{"compound": "hexagonal In₂IrZr₆", "space_group": "P6̄2m", "method": "r2SCAN", "formation energy [eV per atom]": -0.47}
{"compound": "Ca3RhC4", "space_group": "C2/m", "method": "r2SCAN", "formation energy [eV per atom]": -0.29}